Calculated properties

crystal & space group & method & remark & result \\
\hline
La3SiO2N3 & Fmm2 & r2SCAN & signs depend on the cell's orientation & electronic EO coefficient r33^el -0.51 pm/V; electronic EO coefficient r13^el 0.15 pm/V; electronic EO coefficient r23^el 0.22 pm/V; electronic EO coefficient r42^el 0.22 pm/V; electronic EO coefficient r51^el 0.15 pm/V \\
Sr3AlHO4 & I4/mcm & r2SCAN & - & first-neighbor distance r(Al–O) 1.77 Å; first-neighbor distance r(Sr–O) 2.45 Å; first-neighbor distance r(Sr–H) 2.51 Å \\